Simulation summary

## B6GeNa [Cmce, #64]
DFT-r2SCAN results
binding energy of a hydrogen-like donor: 134.2 meV
orbital radius of a hydrogen-like donor: 5.9 Å
static permittivity that screens a point charge: 9.1